Computed values

## NiCoMo4 (R-3m)
DFT (PBE) results
a-axis length: 4.341 Å
lattice parameter c: 17.17 Å
ρ: 8.914 g cm⁻³
mean NN distance: 2.346 Å
shortest Mo nearest-neighbour distance: 2.320 Å
distance from Mo to its farthest first-shell neighbor: 2.731 Å

## CaI2, sheet, on the lattice of PbI2
DFT (PBEsol) results
conduction band minimum below the vacuum level: 2.86 eV

## SnPtS4 (C2/m), +2% biaxial strain in the (100) plane, other dimensions held
DFT-LDA results
computed E_g (direct): 1.113 eV

## pyrite-type RuSe2
DFT (PBEsol) results
a-axis length: 5.917 Å
ρ: 8.305 g cm⁻³
mean NN distance: 2.460 Å
measured: a = 5.92 Å (C2 (pyrite type)), density = 8.25 g/cm³ (pyrite)